Simulation summary

According to r2SCAN-L, Fe6GaGe (space group Fm-3m) has a DOS within ~0.4 eV of E_F of 0.527 states/eV per atom, a spin polarization near E_F of -32.65 %, a maximum local spin moment of 2.379 μ_B and a Fe3Ge–Fe3Ga mixing energy (Pm-3m endmembers as reference) of -7.346 meV atom⁻¹. According to HSE06, Cu3Au-type Ni3In (remark: doubtful: the run may have ended in a false, metastable or unconverged electronic or spin state) has a net magnetic moment μ of 0.34 μB/atom. According to r²SCAN, a B dopant on a C site (next to 6 Ti) in Ti3TaC2 (space group R-3m) (1-in-8 replacement) has a substitutional energy of 1.24 eV. At the r²SCAN level, an Au dopant on a Sn site in stannite-type Cu2HgSnTe4 (1-in-4 replacement) shows an a of 6.226 Å, a length of lattice vector c of 12.29 Å, an avg. dopant–NN distance (4 neighbors) of 2.687 Å and a per-atom volume change ΔV/V_0 of -1.666 %. At the GGA-PBEsol level, SrInN(100) (space group P4/nmm) (thickness t = 3.8 Å) shows an IP of 2.73 eV. According to GGA-PBEsol, LiZrSe2(11-20) (space group P-3m1) (thickness t = 11.0 Å) has a surface energy of 0.78 J m⁻². At the r²SCAN level, a film, in (110) orientation, of W5As4 (roughly 14 angstroms thick) shows a vacuum work function of 4.14 eV. According to r²SCAN, a neutral In vacancy in Ir3InB (space group Pm-3m) (calculated in a cell of 40 atoms) has an average displacement of first-nearest-neighbor atoms away from the defect site of 0.015 Å and a maximum host-atom displacement of 0.026 Å. According to B3LYP, LaBi2AlO6 (space group R3) has a theoretical widest DOS gap near the Fermi level E_F of 4.382 eV and a theoretical ε(lowest unoccupied) − ε(highest occupied) of 4.382 eV. According to r2SCAN+D3(BJ), a neutral N vacancy in ZnTa2N4 (space group Fd-3m) (28-atom supercell, elemental reference states) has a formation energy of 3.20 eV. At the r²SCAN level, a neutral Te vacancy (site 3 of 7) in Cd6HgTe7 (space group R3m) (42-atom cell, from the pure elements) shows a formation energy of 2.94 eV. According to rev-vdW-DF2, a neutral Ga vacancy in ZrCuGa (space group Imm2) (24-atom supercell, elemental reference states) (remark: doubtful: it includes the strain energy of another functional's geometry) has a formation energy of 2.83 eV. At the r²SCAN level, a neutral B self-interstitial in Mn2Rh6B (space group Fm-3m) (calculated in a cell of 36 atoms) (remark: doubtful: the result may have an error that comes from the set-up or the analysis) shows a maximum local spin moment of 4.133 μ_B. At the MS-PBEl level, TiPt8 (space group I4/mmm) shows a DOS within ~0.4 eV of E_F of 0.818 states/eV per atom. According to PBEsol+SOC, Fe4Pt4Ni(100) (space group I4/mmm) (thickness t = 4.0 Å) has a vacuum work function of 5.01 eV. According to r²SCAN, a neutral Mg-on-Sr antisite defect in SrMgPd5P2 (space group P4/mmm) (calculated in a cell of 36 atoms) has a DOS within ~0.4 eV of E_F of 0.308 states/eV per atom. According to PBEsol+DMFT, Cd substituting for In in Cu6InO8 (space group Fm-3m) (1 in 4) has a maximum dynamically screened moment of a d shell in the paramagnetic state of 0.556 μ_B and a largest instantaneous d-shell moment m_inst of 0.902 μ_B. At the r²SCAN level, Ti substituting for Bi in AgP2BiS6 (space group P-1) (1 in 4) shows an a of 6.435 Å, a cell length b of 7.430 Å, a length of lattice vector c of 9.734 Å, an avg. dopant–NN distance (7 neighbors) of 2.657 Å and a per-atom volume change ΔV/V_0 of -0.624 %. According to r2SCAN+SOC, a Mg dopant on a Ti site in NiAs-type TiS (1-in-18 replacement) has a DOS within ~0.4 eV of E_F of 0.644 states/eV per atom. According to GGA-PBEsol, Co2GaGe2 (space group P-3m1) has a K_0 of 155 GPa. At the HSE06 level, Ga5NPAs3(010) (space group Cm) (thickness t = 7.6 Å) shows an IP of 5.62 eV. At the rev-vdW-DF2 level, Zn2Ga4Se5S3 (space group Pm) shows a density of 4.765 g/cm^3, a mean nearest-neighbour distance of 2.394 Å, an a of 6.613 Å, a cell length b of 3.819 Å, a length of lattice vector c of 12.63 Å and a conventional unit-cell parameter β of 100.3 deg. At the r2SCAN+D3(BJ) level, Sn2SiGeN4 (space group Cm) shows a conduction-band effective mass of 0.29 m0. At the MS-PBEl level, Nb4SeS (space group Imma) shows a DOS within ~0.4 eV of E_F of 0.590 states/eV per atom. At the HSE06 level, a Na dopant on a Cr site in rock-salt CrN (space group Fm-3m) (1-in-16 replacement) (remark: not the ground state; doubtful) shows a total magnetization of the cell of 43 μ_B. According to r²SCAN, TiCo5Al4 (space group P4/mmm) (remark: doubtful) has an atomic volume of 11.7 Å³ per atom. According to WC, Ca4GeTe5 (space group I4/mmm) has a theoretical band gap of 1.11 eV. According to MS-B86bl, Pd3Se2 (space group R32) has a DOS within ~0.4 eV of E_F of 0.367 states/eV per atom. At the GGA-PBEsol level, a Sb dopant on an Al site in β1-Cu3Al (space group Fm-3m) (1-in-8 replacement) shows a substitutional energy of 1.47 eV. According to HSE06, a (110) film of Fe3PtNi2 (about 7 Å thick (on the ordered crystal's own axes), with Mn for the outermost Fe) has a theoretical band gap of 0.00 eV. According to PET-OMAD-S (machine-learned potential), Sr2Ag (space group C2/m) has a Voigt–Reuss–Hill shear modulus of 9.42 GPa, a Young's modulus E in the Hill approximation of 23.85 GPa, a Poisson's ratio from the Hill-averaged bulk and shear moduli of 0.265, a longitudinal wave velocity of the polycrystalline aggregate of 2.663 km/s, a transverse elastic wave velocity in the polycrystal of 1.505 km/s and a Debye characteristic temperature from elastic data of 148.7 K. At the GGA-PBEsol level, a S dopant on a N site in Ti4MoC4N (space group R-3m) (1-in-4 replacement) shows a DOS within ~0.4 eV of E_F of 0.369 states/eV per atom.